Calculated properties

[r2SCAN+U] Fe2Mo3O12 in R-3: net magnetization = 0.00 μ_B/atom
[r2SCAN+rVV10] ZnAlSbTe in Pca21, No. 29: net magnetization = 0.00 μ_B/atom
[r2SCAN] Mg3Mo2O9 in Pnma: net magnetization = 0.00 μ_B/atom
[r2SCAN+rVV10] indium(III) phosphide in Pnnm, No. 58: net magnetization = 0.00 μ_B/atom
[r2SCAN] La2CdP4 in P21: net magnetization = 0.00 μ_B/atom
[r2SCAN+rVV10] Li8Cd2As2Se3 in R-3m, No. 166: net magnetization = 0.00 μ_B/atom
[r2SCAN] Ba3Bi2Al2O3 in R32, No. 155: net magnetization = 0.00 μ_B/atom
[r2SCAN] Ti24N31 in C2/m, No. 12: net magnetization = 0.00 μ_B/atom
[r2SCAN] Ca2YAu2O4Cl in P-3m1, No. 164: net magnetization = 0.00 μ_B/atom
[r2SCANh] Ca16La7Sb8AsO48 in P1: net magnetization = 0.00 μ_B/atom
[r2SCAN+U] Ni2FeO2(BO3) ludwigite: net magnetization = 0.33 μ_B/atom
[r2SCAN+U+rVV10] TiVO4 in C2/m (remark: the magnetic order is undecided): net magnetization = 0.17 μ_B/atom